We ran PBEsol on a (010)-cut slab of Ga2PSb (~7 Å thick ({11-20} of the parent hexagonal lattice)) (remark: doubtful) and found that its density of states within about 0.2 eV of the Fermi level is 0.378 states/eV per atom.
We ran PBEsol on SrZn2Al5 in Immm, #71 and found that its density of states within about 0.2 eV of the Fermi level is 0.283 states/eV per atom.